PtAgCu2 [Pmm2]
functional: LDA
calculated VBM–CBM gap: 0.00 eV

monoclinic CrMoO3S3 [No. 6], at 4.5 GPa
functional: PBE+D3(BJ)
cell volume per atom: 16.5 Å³/atom

orthorhombic AlGaPSb [No. 25]
functional: PBE
remark: doubtful: the gap is so narrow that the bands may be inverted
hole conductivity effective mass (directional harmonic mean): 0.144 mₑ

tetragonal BaO6PbTi2 [No. 123]
functional: AM05
E_form: -2.80 eV/atom

rhombohedral Al10MoNb [No. 148], -3% uniaxial strain along [0001]
functional: PET-OMat-S (machine-learned potential)
cell volume per atom: 15.8 Å³/atom

monoclinic Al3AsGa2N6 [No. 8]
functional: MACE-MPA-0 (machine-learned potential)
GH: 41.74 GPa
Hill-averaged Young's modulus: 113.8 GPa

Sr3Pb3Nb4S16 [C2/m]
functional: HSE06@PBE
calculated Eg (direct): 2.637 eV

hexagonal SeTeZr [No. 187], +1% uniaxial strain along [11-20]
functional: PBE+D3(BJ)
a-axis lattice constant: 3.727 Å
unit-cell parameter c: 13.18 Å
density: 6.173 g/cc
nearest-neighbor distance averaged over all atoms: 2.797 Å
distance from selenium to the closest atom in its first coordination shell: 2.719 Å
maximum distance from Se to its first-shell neighbors: 2.731 Å

rhombohedral HgMgSe2 [No. 166]
functional: PBEsol
E_form: -0.60 eV/atom

L12 In3Y
functional: vdW-DF-cx
bulk modulus B0: 62 GPa

trigonal NbS2Se2W [No. 156]
functional: GFN1-xTB (tight binding)
cell volume per atom: 17.6 Å³/atom

orthorhombic Hf2O6PbSr [No. 25], -1.5% biaxial strain in the (001) plane
functional: PBE
mean in-plane normal stress in the tension-positive convention: -4.186 GPa

monoclinic Al6MoTi [No. 12]
functional: r2SCAN
a-axis lattice constant: 9.231 Å
b-axis lattice constant: 3.775 Å
unit-cell parameter c: 7.623 Å
density: 4.193 g/cc
nearest-neighbor distance averaged over all atoms: 2.679 Å
β angle of the conventional unit cell: 114.3 degrees

monoclinic C6GeSi3 [No. 8], -2% biaxial strain in the (001) plane
functional: rSCAN
density of states within about 0.2 eV of the Fermi energy: 0.160 states/eV per atom

rhombohedral CHfSiV [No. 160]
functional: PBEsol
magnetization M: 0.09 Bohr magnetons per atom

orthorhombic AlAs3GaIn [No. 44], -1.5% uniaxial strain along [010], other dimensions held
functional: PBE
calculated Eg (direct): 0.319 eV